Computed values

Calculations on Pb₃Sn₂Se₂Te₃ (R3m, No. 160) with HSE06 (remark: doubtful) yield a harmonic average of the effective mass of holes over crystal directions of 0.132 m_e. With PET-MAD-S 1.6 (machine-learned potential), we obtain for SnHg₂GeAsP₃ (P1, No. 1) a compression modulus of 65 GPa. Calculations on MgPdCuGa (F-43m) with SG4 yield a formation energy of -0.43 eV atom⁻¹. Calculations on Cd5SSe4 (R3m) with PBEsol yield a harmonic average of the effective mass of holes over crystal directions of 0.160 m_e, a Hill-averaged shear modulus GH of 15.83 GPa, a Hill Young's modulus EH of 43.23 GPa, a single-crystal elastic constant C11 of 79.64 GPa and a single-crystal elastic constant C12 of 42.65 GPa.